r²SCAN+rVV10 run on Ag16RhSn7Te8S16 (space group P1) finished: mean atomic volume = 25.9 Å³ per atom
r²SCAN+rVV10 run on ilmenite CdSnO3, (0001) surface plane finished: EA (semi-local DFT) = 4.67 eV, ionization energy (IE) calculated with a semilocal XC functional = 6.46 eV